Simulation summary

Compound  System  Theory  Remark  Result
freestanding (001)-oriented Hf0.5Zr0.5O2 thin film 6 cation layers thick, cut from the ferroelectric orthorhombic Pca2_1 phase  polar axis c, Hf and Zr in alternate planes, with 2 × (O added as a peroxide) on each face per 26 Å² cell, faces named by its polarization as cut  r²SCAN+rVV10  not checked against measurements; the film left that phase as it relaxed, and what it became depends on the search  change from the bulk in the spacing between cation layers 1 and 2 (counted from the polarization's positive face) 4.4 %
freestanding (010)-oriented antipolar Pbca HfO2 thin film with a thickness of 6 cation layers  clean surfaces, biaxial strain ε = -3%, indices of the 10.0 × 5.2 × 5.0 Å bulk cell  r²SCAN+rVV10  this method missed its lab check  change from the bulk in the spacing between cation layers 1 and 2 (counted from the surface, mean of both faces) 1.8 %; change from the bulk in the spacing between cation layers 2 and 3 (counted from the surface, mean of both faces) 0.5 %